orthorhombic Cr2Fe3Sn3 (space group Pmmm)
functional: PBEsol
formation energy: 0.28 eV/atom